Calculated properties

r²SCAN+rVV10 gives the etch step (*Si)2SiBr2 → the surface without it + SiBr2(g) (SiBr2 leaving; once the site has reacted with 1 HBr) on (111) surface of silicon with every outermost atom terminated by a single hydrogen atom (in-plane cell area of 1.15 nm²) a Δμ per cell along the outward normal (final minus initial surface, any gaseous product removed) of 0.19 e Å.